First-principles data

## MgHF (Pmn21)
r2SCAN+rVV10 results
energy of formation: -2.05 eV/atom

## orthorhombic Na2SnSe2 (Pnma)
r²SCAN results
net moment: 0.00 μB/atom

## AgSbO3 (Fd-3m)
r²SCAN results
net moment: 0.00 μB/atom

## magnesium-doped GaP with a dopant concentration of 10^15.6 cm⁻³, annealed at 475 °C after growth at 800 °C, an anion share of 0.5 and a hydrogen partial pressure of 10^−1 bar
HSE (33% exact exchange) defect energies in mass action results
log10 of the holes per cm³: 15.60